Calculated properties

With PBEsol+D3(BJ), we obtain for the (100) tetragonal BaAg2Sn2 surface (I4/mmm, No. 139) (9.6 Å thick film) an electronic DOS in a window of about ±0.2 eV centered on the Fermi energy of 0.467 states/eV per atom. Calculations on tetragonal HfSiO4 (I41/amd, No. 141) with hybrid DFT (HSE06) yield a calculated largest eigenvalue gap in the neighborhood of the Fermi level of 7.238 eV and a calculated HOMO-LUMO energy gap ΔE_HL of 7.238 eV. When HfSiO4 (amorphous) is measured, the band gap is 6.0 eV. With DFT (r2SCAN), we obtain for Fe3Pt4Ni (Pmma) an electronic DOS in a window of about ±0.4 eV centered on the Fermi energy of 0.620 states/eV per atom, a spin polarization near E_F of -48.08 % and a maximum local spin moment of 3.367 μ_B. Calculations on Gd substituting for La (next to 1 Bi, 2 Ge and 3 Te) in La4GeBiTe2 (P2/m) (1 in 16) with HSEsol yield a M_tot per cell of 7.069 μ_B and a maximum local spin moment of 7.120 μ_B. With HISS, we obtain for the (110) surface of Y5Te (P4/mmm) (13.4 Å film) a WF of 2.85 eV. With DFT (PBEsol), we obtain for a Co substitutional on Cr in cubic ScMoCr4 (F-43m, No. 216) (doped with 6.25% cobalt) an electronic DOS in a window of about ±0.4 eV centered on the Fermi energy of 0.952 states/eV per atom. Calculations on the (110) tetragonal CoPt4Pd surface (P4/mmm, No. 123) (7.7 Å thick film) with WC yield an electronic DOS in a window of about ±0.2 eV centered on the Fermi energy of 1.372 states/eV per atom, a spin polarization near E_F of -19.16 % and a maximum local spin moment of 2.099 μ_B. Calculations on a Ni substitutional on Co (13-fold site) in tetragonal Ti5Co3 (P4/mmm, No. 123) (substituted fraction x = 1/12) with r²SCAN+rVV10 (remark: doubtful: it includes the strain energy of another functional's geometry) yield a substitutional energy of 0.16 eV. Calculations on hexagonal V4Pd3 (P6/mmm, No. 191) with r²SCAN+rVV10 yield an E_f of 0.01 eV/atom. Calculations on S substituting for Se (site 1 of 2) in Ag2Ga2Se3Te (C2) (1 in 12) with DFT (r2SCAN) yield a substitutional energy of -0.17 eV. Calculations on a neutral O-site vacancy (site 5 of 8) in monoclinic ordered Mg0.625Zn0.375O (Pm, No. 6) (supercell size: 32 atoms) with DD-RSH-CAM (remark: doubtful) yield a calculated largest eigenvalue gap in the neighborhood of the Fermi level of 2.604 eV. Calculations on the (11-20) surface of TaNbC2 (R3m) (6.2 Å film) with hybrid DFT (HSE06) yield an electronic DOS in a window of about ±0.2 eV centered on the Fermi energy of 0.277 states/eV per atom. Calculations on monoclinic ordered Si0.5Ge0.5O2 (C2, No. 5) with MACE-MPA-0 (machine-learned potential) yield a mean atomic volume of 14.6 A^3/atom. Calculations on tetragonal ordered Mg0.125Zn0.875O (I-4m2, No. 119) with WC yield a calculated largest eigenvalue gap in the neighborhood of the Fermi level of 0.866 eV and a calculated HOMO-LUMO energy gap ΔE_HL of 0.866 eV. With DFT (PBEsol), we obtain for Co5Cu2Al7 (P4/mmm) a compression modulus of 172 GPa. With mBEEF, we obtain for a La substitutional on Sr (4-fold site) in orthorhombic Sr5Ag3 (Fmmm, No. 69) (substituted fraction x = 1/20) an electronic DOS in a window of about ±0.4 eV centered on the Fermi energy of 0.743 states/eV per atom. Calculations on a neutral Cu-on-Sn antisite in tetragonal Pd2CuSn (P4/mmm, No. 123) (32-atom cell, chemical potentials of the pure elements) with PET-OMat-S (machine-learned potential) yield an E_form of 0.72 eV. Calculations on a neutral Sr-site vacancy in tetragonal Sr2Pd3InGe4 (P-4m2, No. 115) (supercell size: 30 atoms) with DFT (PBEsol) yield an electronic DOS in a window of about ±0.4 eV centered on the Fermi energy of 0.464 states/eV per atom. With DFT-LDA, we obtain for monoclinic LaPdCuSn2 (P21/m, No. 11) an electronic DOS in a window of about ±0.2 eV centered on the Fermi energy of 0.463 states/eV per atom. Calculations on a Zr substitutional on Nb in cubic KNbO3 (Fd-3m, No. 227) (substituted fraction x = 1/8) with DFT (r2SCAN) yield a calculated largest eigenvalue gap in the neighborhood of the Fermi level of 3.626 eV and a calculated HOMO-LUMO energy gap ΔE_HL of 0.000 eV. Calculations on the neutral Cs self-interstitial in monoclinic CsLiHgSe2 (C2/m, No. 12) (30-atom cell, chemical potentials of the pure elements) with PBEsol+D3(BJ) (remark: doubtful: it includes the strain energy of another functional's geometry) yield an E_form of 0.49 eV. With DFT (PBEsol), we obtain for an As substitutional on S (next to 1 Cr, 2 Ga and 1 Mg) in orthorhombic MgCrGaS4 (Imma, No. 74) (substituted fraction x = 1/16) a substitutional energy of 2.25 eV. With optB88-vdW, we obtain for a Pd substitutional on Pt in cubic MgScPtCu (F-43m, No. 216) (substituted fraction x = 1/8) (remark: doubtful: it includes the strain energy of another functional's geometry) a substitutional energy of 0.74 eV. Calculations on orthorhombic ordered PtTe1.5Se0.5 (Pmc21, No. 26) with MS1 (remark: doubtful: it includes the strain energy of another functional's geometry) yield a ΔE_mix vs. Pnma PtTe2 and Pnma PtSe2 of -6.283 meV per atom.